[rev-vdW-DF2] adsorbate-free Mo(110) surface, ordered monolayer of the amine C18H39N (R-NH2 → RNH2*, R = octadecyl), grafting density 3.58 molecules/nm², 1 per simulation cell (remark: this kind of calculation missed its lab check; such tilts were far too large): θ_tilt of the chains (vs surface normal) = 52 deg
[HSE06 on r²SCAN geometries] amorphous In-Zn mixed oxide with a molar In-to-Zn ratio of 1:3, Zn atom (bonded to 4 O; 2.64 Å from the defect) at interstitial H (charge -1; as H on metal; nearest metals Zn at 1.6 Å, Zn at 1.7 Å, Zn at 2.6 Å, Zn at 2.6 Å and Zn at 2.8 Å) (remark: such values missed their lab check; a learned potential made the glass; usually not the lowest form at this charge; includes a lasting rearrangement of the glass): ⁶⁷Zn quadrupole coupling constant (C_Q) = 16.4 MHz
[HSE06 on r²SCAN geometries] a-InGaZnO (In:Ga:Zn = 4:1:1), In atom (with a share of the trapped electrons; neighbours O at 2.14, 2.24, 2.27 and 2.31 Å; nearest metal Zn at 2.80 Å; 2.67 Å from the defect) at interstitial H (charge -1; as a hydroxyl; nearest metals In at 2.3 Å, Zn at 2.4 Å, In at 2.5 Å, Zn at 2.5 Å and In at 2.7 Å) (remark: such values missed their lab check, which had only other elements; a learned potential made the glass; it may ionize in a larger cell; metals trap two of the electrons, and in HSE06 such forms are almost never as stable as charge +1; the sign means little, as η is near 1): quadrupole coupling constant C_Q of ¹¹⁵In = 234 MHz, EFG tensor asymmetry = 0.93
[transition-state theory on CCSD(T)//PBE0-D3(BJ)] gas-phase reaction SeHI → Se + HI (remark: not checked against measurements; the products need a change of spin): log10 k_uni (s⁻¹) in the high-pressure limit at 200 °C = -10.6, log10 k_uni (s⁻¹) in the high-pressure limit at 300 °C = -6.4, log10 k_uni (s⁻¹) in the high-pressure limit at 400 °C = -3.5